Simulation summary

ordered Ge₀.₂₅Si₀.₇₅O₂ (C2/m, No. 12)
functional: DFT (LDA)
computed smallest direct gap: 3.463 eV